YMnRh2 (space group #225) by r2SCAN => states at the Fermi level per eV per atom of its element (Y 4d) 0.36, states at the Fermi level per eV per atom of its element (Mn 3d) 0.19, states at the Fermi level per eV per atom of its element (Rh 4d) 0.33
tetragonal Fe$_3$Ho$_2$Si$_5$ (space group P4/mnc, no. 128) by r2SCAN => elastic constant (C11) 315 GPa, elastic constant (C12) 55.3 GPa, elastic constant (C13) 74.4 GPa, elastic constant (C33) 220 GPa, elastic constant (C44) 112 GPa, elastic constant (C66) 109 GPa
tetragonal Cr$_2$Rb$_3$Cl$_7$ (space group I4/mmm, no. 139) by r2SCAN+U+rVV10 => mean Bader charge (Rb) 0.87 e, mean Bader charge (Cr) 1.38 e, mean Bader charge (Cl) -0.77 e
Tl3Ce2BiSe6 (space group C2/m) by HSE06 => computed least direct gap 2.12 eV
Ba3Sr2Mg2 (space group R-3m) by r2SCAN => resistivity times mean free path along worst axis 52.8 ×10⁻¹⁶ Ω m²
monoclinic BaK$_5$I$_6$ (space group C2/m, no. 12) by r2SCAN+rVV10 => states at Fermi level with spin-orbit coupling 0.44 per eV per atom
tetragonal GaScGe$_2$ (space group P4/mmm, no. 123) by r2SCAN => shear modulus 30.7 GPa, Young's modulus 82.2 GPa, Poisson ratio 0.34, density 6.10 g/cm³, hydrostatic bulk modulus 85.2 GPa, universal anisotropy index 0.19
TiSiTe6 (space group C2/m) by r2SCAN+rVV10 => nearest neighbours (Ti–Si) 2.57 Å, nearest neighbours (Si–Te) 2.66 Å, nearest neighbours (Ti–Te) 2.83 Å, nearest neighbours (Te–Te) 2.84 Å
trigonal VKTeO$_6$ (space group P-31c, no. 163) by r2SCAN => quadrupole coupling size (V) 0.248 MHz, highest NQR line (V) 0.053 MHz, field gradient Vzz (Te) 0.87 ×10²¹ V/m², field gradient's asymmetry (Te) 0.00, field gradient Vzz (O) 8.06 ×10²¹ V/m², field gradient's asymmetry (O) 0.29
Cu2SiO3 (space group Imm2) by GW (G0W0@r2SCAN) => quasiparticle weight at valence top 0.67, quasiparticle weight at conduction bottom 0.75
trigonal Mo$_2$InLaO$_8$ (space group P-3m1, no. 164) by r2SCAN+U => electron density of states mass 3.4 m_e, effective density of conduction states at 300 K 1.6e+20 per cm³, distance to the next conduction band 0.00 eV, hole mass 2.8 m_e, hole density of states mass 2.7 m_e, effective density of valence states at 300 K 1.1e+20 per cm³
orthorhombic C$_6$H$_6$N$_4$Ni (space group Pbcn, no. 60) by r2SCAN+rVV10 => electron mass within layers 0.87 m_e, electron density of states mass 2.6 m_e, effective density of conduction states at 300 K 1e+20 per cm³, distance to the next conduction band 0.00 eV, hole density of states mass 32 m_e, effective density of valence states at 300 K 4.6e+21 per cm³
NaLi2UCl6 (space group R3) by HSE06 => computed band gap 3.47 eV
KCuNpCl6 (space group P-31c) by r2SCAN+U+rVV10 => mean Bader charge (K) 0.87 e, mean Bader charge (Cu) 0.70 e, mean Bader charge (Np) 2.33 e, mean Bader charge (Cl) -0.65 e
triclinic C$_{16}$H$_{10}$HgN$_4$O$_2$ (space group P-1, no. 2) by HSE06 => computed band gap 2.68 eV
monoclinic C$_4$H$_{14}$Br$_2$N$_2$ (space group P2$_1$/c, no. 14) by HSE06 => computed band gap 6.13 eV
monoclinic Pb$_2$KP$_5$O$_{15}$ (space group Pc, no. 7) by r2SCAN => mean electron effective mass 1.30 electron masses
triclinic C$_{18}$H$_{28}$Br$_2$O$_2$ (space group P-1, no. 2) by r2SCAN+rVV10 => hole mass (at 3° from a) 4.1 m_e, hole mass (at 20° from c) 17 m_e
orthorhombic Ru$_5$La$_2$B$_4$ (space group Fmmm, no. 69) by r2SCAN => interband ε2 (3 eV) 14, interband ε2 (5 eV) 9.8
orthorhombic PaBr$_2$Cl (space group Imm2, no. 44) by r2SCAN+rVV10 => electron mass (along a) 0.80 m_e, electron mass (along c) 19 m_e, electron mass (along b) 20 m_e
CaCo2SiP (space group I4mm) by r2SCAN => unscreened plasma energy of free electrons 3.51 eV, sunlight absorbed by an opaque piece 49 %, daylight through a 10 nm film 39 %, mean interband ε2 from 800 to 2500 nm 23
orthorhombic SnSc$_2$O (space group Pnma, no. 62) by r2SCAN => field gradient Vzz (Sn) 21.5 ×10²¹ V/m², field gradient's asymmetry (Sn) 0.87, field gradient Vzz (O) -0.65 ×10²¹ V/m², field gradient's asymmetry (O) 0.37, quadrupole coupling size (O) 0.402 MHz, highest NQR line (O) 0.117 MHz
YScNi4 (space group F-43m) by r2SCAN => bulk modulus 141 GPa
Sc3PdZn2 (space group P-3m1) by r2SCAN => unscreened plasma energy of free electrons 4.51 eV, least unscreened plasma energy over polarisations 4.06 eV, lowest plasmon 13.03 eV, plasmonic quality −ε1/ε2 at 633 nm 0.13, sunlight absorbed by an opaque piece 44 %, daylight through a 10 nm film 41 %